Computed values

crystal, case, method, remark, calculated band gap of the slab (before the kick) [eV]
"fluorinated monoclinic HfO2(-111), with 18.3 F per nm², then modified (O replaced by 2 F: 2.3 per nm²)", "recoil ejection of HfF2 from the surface, kick along the outward normal to the group HfF2 as a whole, which has 5 Hf-F bonds to the surface and whose Hf lies 1.52 Å below the highest atom, 1.31 nm² cell at 0 K", r²SCAN, on a coarse k-mesh that may miss the band edges, 4.97